DD-RSH-CAM predicts that the point defect $\mathrm{Hf_{Cd}}$ in ordered Mg$_{0.75}$Cd$_{0.25}$Te (space group P$\bar{4}$3m) (ordered phase of the alloy) has a minimum Hf–Te interatomic distance in charge state +1 of 2.82 Å and a magnitude of the Hf displacement from its lattice site for defect charge +1 of 0.00 Å.